First-principles data

Compound	Case	Method	Remark	Zero-point contribution to the activation enthalpy (from separated reactants, singlet path) [kJ/mol]
the gas-phase reaction HfCpCl3 + cyclo[CH2SiH2CH2SiH2] → Hf(CH2SiH2CH2SiH2(cyclo[CHCHCHCHCH]))Cl3	second reactant: a molecular model of a carbosilane ring of two Si; surface modeled: a low-k organosilicate	ωB97X-D3(BJ)	another of the model's groups binds in the highest saddle, which may lie too low	4.6